First-principles data

PBEsol+DMFT gives hexagonal MoWN2 [P-6m2] a largest persistent d-electron local moment in the paramagnet of 0.151 μB, a largest instantaneous d-electron local moment of 1.732 μB and a quasiparticle mass enhancement 1/Z of 1.086.